tetragonal Al₅Fe (I4/mcm), neutral missing aluminum atom (2-fold site), 24-atom cell, Al-rich by HSE06 (remark: doubtful: it includes the strain energy of another functional's geometry) → formation energy 0.1 eV
Hf2SnSe6 (C2/m), neutral Se vacancy (next to 3 Hf), 27-atom cell, from the pure elements by mBEEF (remark: doubtful: it includes the strain energy of another functional's geometry) → formation energy 2.2 eV
Hf3Ge (P1), neutral Hf interstitial, 32-atom cell, Ge-rich by r2SCAN+SOC (remark: doubtful: it includes the strain energy of another functional's geometry) → formation energy 4.8 eV
tetragonal CuAu₆Pd (P4/mmm), neutral gold-on-copper antisite, 32-atom cell, from the pure elements by r2SCAN → formation energy 0.1 eV
tetragonal SnCu₅As (P4/mmm), neutral missing arsenic atom, 28-atom cell, from the pure elements by r2SCAN → formation energy 1.6 eV
triclinic AlGa₃InP₅ (P1), neutral missing indium atom, 40-atom cell, from the pure elements by HSE06 (remark: doubtful: it includes the strain energy of another functional's geometry) → formation energy 4.8 eV
trigonal NbTi₅CN₅ (P3m1), neutral missing carbon atom, 48-atom cell, from the pure elements by PET-MAD-S 1.6 (machine-learned potential) → formation energy 1.1 eV
trigonal ordered Ta₀.₂₅Nb₀.₇₅Co₂ (P3m1), neutral missing cobalt atom (site 1 of 4), 36-atom cell, from the pure elements by PET-OMat-S (machine-learned potential) → formation energy 2.0 eV
trigonal LiRbSiF₆ (P312), neutral interstitial fluorine, 27-atom cell, from the pure elements by SevenNet-l3i5 (machine-learned potential) → formation energy -0.2 eV
tetragonal Sn₄Ir₄Sr₃ (I-42m), neutral missing strontium atom, 33-atom cell, from the pure elements by r2SCAN+SOC (remark: doubtful: it includes the strain energy of another functional's geometry) → formation energy 2.5 eV
trigonal FeAcNaH₆ (P3m1), neutral missing hydrogen atom (site 1 of 2), 27-atom cell, from the pure elements by SevenNet-0 (machine-learned potential) → formation energy 0.9 eV
SnSSe, neutral S-on-Se antisite in a sheet, 24-atom cell, from the pure elements by rSCAN (remark: doubtful: it includes the strain energy of another functional's geometry) → formation energy -0.1 eV